Calculated properties

ωB97X-D3(BJ) run on reactant complex of the gas-phase ligand exchange Rh(Me-amd)(CO)2 + SiH2Cl2 → RhCl(CO)2 + SiH2ClN(C(CH3)(NCH3))(CH3), singlet; Me-amd: N,N'-dimethylacetamidinate finished: entropy at 298 K and 1 bar relative to the separated reactants = -167.8 J/(mol K), total Hirshfeld charge on the first reactant's atoms = 0.12 e
HSE06 run on monoclinic hafnium oxide in P21/c, Lu–vacancy defect pair (Lu_Hf–V_O), charge 0, spin 1/2, on the O site with 3 Hf at a mean 2.08 Å, about C1 symmetry, nucleus: O with 3 Hf at 2.04 to 2.17 Å, 3.73 Å from the atom with the most spin finished: principal ¹⁷O hyperfine value (smallest in size) = -6.92 MHz, principal ¹⁷O hyperfine value (middle in size) = -7.35 MHz, principal ¹⁷O hyperfine value (largest in size) = -11.8 MHz, core-polarization part of the isotropic ¹⁷O hyperfine coupling = 0.85 MHz
HSE06 run on magnesium oxide, Re substituting for Mg, charge +2, spin 3/2, about Oh symmetry, nucleus: Re with 6 O at 2.04 Å, part of the defect and with the most spin finished: net spin on the atom (in its Voronoi cell) = 2.251 electrons, net s spin on the atom (in its PAW sphere) = 0.023 electrons, net p spin on the atom (in its PAW sphere) = 0.020 electrons, net d spin on the atom (in its PAW sphere) = 2.304 electrons
rev-vdW-DF2 run on atomic Br adsorbed on Al-terminated γ-TiAl(110) precovered with 7.3 Br per nm², cell cross-section 1.37 nm^2 (remark: the surface itself rearranges; an adsorbed state may be short-lived; the layer has a lower arrangement that the search missed; may include a further rebuilding of the surface) finished: shortest bond from adsorbate Br to surface Al = 2.32 Å
PBEsol on HSE06 geometries run on zinc blende boron nitride, Fe substituting for B, charge 0, spin 5/2, about Td symmetry, nucleus: Fe with 4 N at 1.81 Å, part of the defect and with the most spin (remark: transition-metal guests' couplings missed their lab check; the orbital term is left out, and may be large) finished: isotropic ⁵⁷Fe hyperfine coupling a = -8.97 MHz, axial ⁵⁷Fe hyperfine coupling b (A∥ = a + 2b) = 0.00 MHz
DD-r²SCAN run on monoclinic gallium oxide, Zn–vacancy defect pair (Zn_Ga–V_O), ground-state structure at each charge state q (remark: not checked against measurements) finished: relaxation volume (charge +1, Fermi level at the valence band top) = 4.1 Å³, relaxation volume (charge +1, Fermi level at the conduction band bottom) = 11.3 Å³, slope of the formation energy with tensile biaxial strain in the (001) plane (charge +1, Fermi level at the valence band top) = -53 meV/%, slope of the formation energy with tensile strain under uniaxial stress along [100] (charge +1, Fermi level at the valence band top) = 28 meV/%
DD-r²SCAN run on C-type yttrium oxide, Sn substituting for Y, 6-fold O-coordinated Y site, mean distance 2.28 Å, total magnetic moment 0 μB for q = -1 and 1 μB for q = -2 (remark: one charge is never the lowest (negative U); such values missed their lab check) finished: relaxation energy (charge -1, from the geometry of charge -2) = 1.59 eV, Huang Rhys factor (charge -1, from the geometry of charge -2) = 56, effective phonon energy (charge -1, along the -1/-2 configuration coordinate) = 25 meV, effective phonon energy (charge -2, along the -1/-2 configuration coordinate) = 18 meV
r²SCAN run on tantalum carbide in Fm-3m, Ar in an interstitial position, most stable site, Ar takes a site of C and pushes that atom out, Ar next to 6 C and 6 Ta, host C displaced off the lattice sites finished: shortest Ar-C distance = 2.38 Å, shortest Ar-Ta distance = 2.45 Å, distance of Ar from the nearest ideal C site (a vacated one) = 0.24 Å
PBE0-D3(BJ)/SMD//B3LYP-D4 run on Ti–O bond scission in Ti(OH)3-OTi(OH)3, a molecular model of TiO2, via acidic hydrolysis with H3O⁺ in water, 1 M etchant, +6 explicit H2O, hydrolytic cleavage (remark: this method missed its lab check; the metal has fewer neighbors than in many solids, so may react far more easily than its film; the metal may hold too few waters; ωB97M-V's barriers on metals are below measured ones; forms with a further bridge, which can be much lower, were left out) finished: Gibbs energy barrier at 25 °C (largest rise from the reactants or any minimum reached first) = 50.4 kJ/mol, log10 of the Eyring rate per bond in s⁻¹ (25 °C, 1 mol/L of etchant) = 4.0
ωB97M-V/SMD//B3LYP-D4 run on aqueous-phase reaction of OH⁻ with Si(OH)3-SiF3 (Si cluster model) that breaks the Si-Si bond, explicit solvation by 3 further H2O, 1 mol dm⁻³ etchant, by an associative mechanism (remark: this method missed its lab check; a lower path may exist) finished: Gibbs energy barrier at 25 °C (largest rise from the reactants or any minimum reached first) = 74.7 kJ/mol
r²SCAN run on Ti substituting for Cu at the Σ5 (210)[001] symmetric tilt grain boundary in fcc Cu, one Ti atom per 0.14 nm² of boundary, pulled along its normal at 0 K with the lateral lattice held, 30-site bicrystal 3.6 Å across at its narrowest with boundaries 12 Å apart, strain counted from the clean bicrystal's length (remark: not fully relaxed) finished: radius of the largest void, to the nearest nucleus (at 21% strain) = 2.6 Å, largest lateral slip between neighbouring atoms (at 21% strain) = 1.0 Å
r²SCAN run on CoAl in Pm-3m, in compression along [111], other stresses relaxed (remark: past the first instability in r2SCAN) finished: true compressive stress (at 18% compressive strain) = 152.9 GPa, true compressive stress (at 20% compressive strain) = 184.4 GPa, true compressive stress (at 22% compressive strain) = 220.0 GPa, true compressive stress (at 24% compressive strain) = 258.9 GPa, true compressive stress (at 26% compressive strain) = 302.3 GPa, true compressive stress (at 28% compressive strain) = 352.8 GPa
r²SCAN+rVV10 run on Ge(111) whose top-layer Ge atoms each carry one H, etch step (*Ge)SiHCl2 + H(g) → *Ge• + SiH2Cl2(g) (H• breaking the last Si-Ge back bond, from the Si side), 1.25 nm^2 surface supercell finished: zero-point correction to the adsorption energy before reaction = 0.02 eV
PBE0-D3(BJ)/SMD//B3LYP-D4 run on aqueous H2O2/HCl oxidation of the corner SiH-Si bond on an H-terminated Si10 cage representing Si(111), 3 extra explicit H2O, preassociated etchant at 1 mol/L, concerted oxidation (remark: this method missed its lab check) finished: Gibbs energy barrier at 25 °C (largest rise from the reactants or any minimum reached first) = 128.3 kJ/mol, log10 of the Eyring rate per bond in s⁻¹ (25 °C, 1 mol/L of preassociated etchant) = -9.7
binary-encounter-Bethe (BEB) theory on Hartree-Fock orbitals with an ωB97M-V threshold run on gaseous RuEt, name: ethylruthenium (remark: not checked against measurements; a species has a lower, rearranged form) finished: total electron-impact ionization cross section at 8 eV = 0.234 Å², total electron-impact ionization cross section at 10 eV = 0.940 Å², total electron-impact ionization cross section at 12 eV = 1.82 Å², total electron-impact ionization cross section at 15 eV = 3.46 Å², total electron-impact ionization cross section at 20 eV = 6.27 Å²
HSE06 run on a Ge dangling bond (backed by three Ge) with added Cl near the interface of Al2O3 on Ge(001), 0.3 Å into the Ge from interface 1, the upper (001) face of Ge against Al2O3 (remark: one site in one model; includes a wider rearrangement of the stack; the site was built around H, so may be tight; a lower structure may be missing; the passivant also bonds to other atoms; not checked against measurements) finished: binding energy (positive if bound) relative to a free Cl atom (Fermi level at the VBM of Ge) = 0.84 eV, binding energy (positive if bound) relative to a free Cl atom (Fermi level at mid-gap of Ge) = 1.17 eV, binding energy (positive if bound) relative to a free Cl atom (Fermi level at the CBM of Ge) = 1.50 eV